1. hydroxylated m-HfO2(-111) surface (OH coverage: 2.3 nm⁻² terminal, 2.3 nm⁻² bridging), band of the torsion of OH bonded to Hf (mixed with the Hf-O stretch of OH bonded to Hf; motion of the slab's own bonds; 3 modes per cell) at the reacting site before the step O-H* + HfI4 → O-HfI3* + HI, 1.3 nm² cell: r2SCAN+rVV10 (remark: such values missed their lab check in r2SCAN+rVV10; less sure, as it couples to atoms that were held) harmonic band position averaged over modes with intensities as weights 535 cm^-1, harmonic wavenumber with deuterium substituted for hydrogen 465 cm^-1
2. (101) surface of α-cristobalite SiO2 with 4.9 Q³ silanols/nm², band of the umbrella of CH3 bonded to N (mixed with the antisymmetric deformation of CH3 bonded to N; 6 modes per cell) at the reacting site after the step Hf-O-H* + Hf(NMe2)4 → Hf-O-Hf(NMe2)3* + HNMe2 (earlier: HfCl4 binds at O-H and loses Cl as HCl, then H2O replaces the grafted group's Cl with OH, releasing HCl (three times)), 1.6 nm² cell: rev-vdW-DF2 (remark: such values missed their lab check in r2SCAN+rVV10; the product may have lower forms) harmonic band position averaged over modes with intensities as weights 1404 cm^-1
3. OH-terminated amorphous InGaZnO4 (6.9 OH nm⁻²), band of the bend of CH bonded to two C and O (mixed with the umbrella of CH3 bonded to C; 2 modes per cell) at the reacting site after the step O-AlMe(OiPr)* + H2O → O-Al(OH)(OiPr)* + CH4 (earlier: AlMe2(OiPr) monomer binds at O-H and loses Me as CH4), 1.2 nm² cell: rev-vdW-DF2 (remark: such values missed their lab check in r2SCAN+rVV10; one small patch, and a learned potential made the glass; the product may have lower forms) harmonic band position averaged over modes with intensities as weights 1336 cm^-1
4. β-phase Si3N4 (0001) surface with areal densities of 6.0 NH2/nm² and 6.0 NH/nm², band of the bend of NH bonded to Hf and Si (one mode per cell) at the reacting site after the step N-H* + N-HfCl3* → (N)2HfCl2* + HCl (earlier: HfCl4 binds at N-H and loses Cl as HCl), 1.5 nm² cell: r2SCAN+rVV10 (remark: such values missed their lab check in r2SCAN+rVV10; the product may have lower forms) harmonic vibrational wavenumber ν̃ 1059 cm^-1
5. Si(001)-(2×1):H surface (termination intact outside the sites involved), band of the Si-H stretch of SiH bonded to Ge and two Si (one mode per cell) at the reacting site after the step Ge2H6(g) → Ge2H5* + H* (at the two atoms of one dimer (bare Si and bare Ge)), 2.4 nm² cell: rev-vdW-DF2 (remark: the product may have lower forms) harmonic vibrational wavenumber ν̃ 2078 cm^-1
6. bare Ge(100), with buckled dimers (p(2×2)), band of the C-H stretch of CH3 bonded to C (one mode per cell) at the reacting site after the step Hf(NEtMe)4 → Hf(NEtMe)3* + NEtMe*, 1.3 nm² cell: GGA-PBEsol (remark: another conformer than in r2SCAN+rVV10; the product may have lower forms) harmonic vibrational wavenumber ν̃ 2990 cm^-1
7. wurtzite GaN, defect pair of N-site S and a F interstitial defect, charge 0, Cs symmetry, local vibrational mode: the 2nd highest of 7, mostly of atoms other than the defect's F: RPBE at r2SCAN's lattice (remark: may lie within the host's longitudinal optical band) ω_harm 769 cm^-1
8. Ru(0001) covered by a quarter monolayer of hcp-hollow O in a (2×2) structure, band of the antisymmetric deformation of CH3 bonded to Al and Ru (the higher in wavenumber of 2 such; one mode per cell) at the reacting site after the step AlMe3 → AlMe2* + Me*, 1.0 nm² cell: GGA-PBEsol (remark: such values missed their lab check in r2SCAN+rVV10; the product may have lower forms) harmonic vibrational wavenumber ν̃ 1330 cm^-1
9. sinoite (Si2N2O), Si-site B, charge +1, C1 symmetry, local vibrational mode: the 2nd highest of 3, mostly of atoms other than the defect's B, in a phonon gap: RPBE at r2SCAN's lattice (remark: its lab check passed, but had no case like this) ω_harm 834 cm^-1